First-principles data

According to r²SCAN+rVV10, α-In2Se3-type monolayer GaInTe3 (Te-Ga-Te-In-Te, bottom to top) (the polar form is the one with its fourfold metal below, lowest form kept from a search in a 3×1 cell, on the polar form's lattice, space group P1) (remark: not checked against measurements; only roughly relaxed, and may have returned to the polar or another known form) has a magnitude of the potential step across it of 0.50 V and a thickness t between the top and bottom planes of atoms of 7.13 Å.